crystal; space group; system; observed; method; remark; specific surface energy [J m⁻²]
orthorhombic IrNiGeSi(010) slab; Pmc21, orthorhombic; 11.8 Å thick film; -; rev-vdW-DF2; doubtful: it includes the strain energy of another functional's geometry; 2.68
trigonal RuIr(10-11) slab; P-3m1, trigonal; 9.1 Å thick film; -; r2SCAN; doubtful: it includes the strain energy of another functional's geometry; 3.49
MgZnSSe; P3m1; (11-20) surface, 6.0 Å film; -; LDA; doubtful: it includes the strain energy of another functional's geometry; 0.51
tetragonal TaO2(110) slab; I41/amd, tetragonal; 7.1 Å thick film; -; r2SCAN; -; 2.05
tetragonal Hg5S4Se(100) slab; I-4m2, tetragonal; 8.4 Å thick film; -; WC; doubtful: it includes the strain energy of another functional's geometry; 0.28
MoP; P-6m2; (11-20) surface, 9.7 Å film; -; MACE-MPA-0 (machine-learned potential); -; 2.25
L12 AuCu3; Pm-3m; (111) surface, 6.5 Å film; -; PBE; doubtful: it includes the strain energy of another functional's geometry; 1.13
B3 ZnO(110) slab; -; 6.5 Å thick film; -; rigid-ion Morse (force field); -; 1.29
monoclinic CoPdNi2(010) slab; C2/m, monoclinic; 6.5 Å thick film; -; PBE; -; 1.95
Co2Al3; C2/m; (100) surface, 14.8 Å film; -; PBE; doubtful: it includes the strain energy of another functional's geometry; 0.89
MoCr2Si6; C222; (001) surface, 19.3 Å film; -; PBEsol; doubtful: it includes the strain energy of another functional's geometry; 2.18
hexagonal Mn3Ir(10-10) slab; P63/mmc, hexagonal; 13.3 Å thick film; -; revPBE; doubtful: it includes the strain energy of another functional's geometry; 2.52
B31 NiSi(100) slab; -; 10.3 Å thick film; -; SevenNet-l3i5 (machine-learned potential); -; 1.91
tetragonal K5Ca2Bi3(100) slab; I4/mmm, tetragonal; 8.5 Å thick film; -; PET-OMAD-S (machine-learned potential); -; 0.32
trigonal TiNi3Al2(11-20) slab; P-3m1, trigonal; 6.1 Å thick film; -; PBE; doubtful: it includes the strain energy of another functional's geometry; 1.85
h-MgO; P63/mmc; (11-20) surface, 5.3 Å film; MgO (Fm-3m): mean surface energy = 1 J/m² (298 K, in vacuum or inert gas); rigid-ion Morse (force field); -; 1.17
monoclinic W3GeSi5(001) slab; C2, monoclinic; 19.9 Å thick film; -; LDA; doubtful: it includes the strain energy of another functional's geometry; 2.24
tetragonal LiNiP(100) slab; P4/nmm, tetragonal; 7.5 Å thick film; -; PBE; -; 0.91
FeB-type ZrGe(010) slab; -; 7.9 Å thick film; -; PBE; -; 1.50
HfTa2C3; Cmcm; (001) surface, 9.0 Å film; -; rev-vdW-DF2; doubtful: it includes the strain energy of another functional's geometry; 1.92
rhombohedral GaAl3O6(11-20) slab; R-3, rhombohedral; 9.8 Å thick film; -; WC; doubtful: it includes the strain energy of another functional's geometry; 1.85
rhombohedral ZrTiN2(10-10) slab; R-3m, rhombohedral; 5.4 Å thick film; -; PBEsol; -; 2.89
Nb; Im-3m; (001) surface, 9.9 Å film; Nb (Im-3m): mean surface energy = 2.1 J/m² (high temperature, near melting point); SevenNet-0 (machine-learned potential); -; 2.65
rhombohedral MgZn3O4(11-20) slab; R3m, rhombohedral; 6.4 Å thick film; -; PBE+D3(BJ); doubtful: it includes the strain energy of another functional's geometry; 1.35